PBEsol gives diffusion of the pair of substitutional P and a vacancy on Si sites along the (211) twin boundary in C11b WSi2 (remark: not checked against measurements) a segregation energy relative to the same defect in bulk WSi2 (negative = favourable) of -0.60 eV. PBEsol gives diffusion of the pair of substitutional S and a vacancy on Si sites along the coincidence interface of tetragonal WSi2(110) with Si-terminated 3C-SiC(111) (matched at 4:9 surface cells, rotated by 0.2°, SiC strained by -1.7% and -2.5%) (remark: the same calculation in r2SCAN missed its lab check; an idealized interface) a segregation energy relative to the same defect in bulk WSi2 (negative = favourable) of -1.15 eV. r2SCAN gives diffusion of the pair of substitutional C and a vacancy on Si sites along the coincidence interface of tetragonal WSi2(110) with Ti-terminated TiN(111) (4:9 coincidence cell, rotation angle 0.2°, TiN strained by 1.2% and 0.4%) (remark: this method missed its lab check; an idealized interface) a segregation energy relative to the same defect in bulk WSi2 (negative = favourable) of -1.30 eV.